{"formula": "isolated HfO₂(111) slab of 5 cation planes built from the cubic P-43m phase", "case": "clean surface, symmetry-constrained", "xc": "PBEsol on r²SCAN+rVV10 geometries", "remark": "not checked against measurements", "ΔE_bulk of the parent phase relative to the m-phase (P21/c) [meV per cation]": 155.8}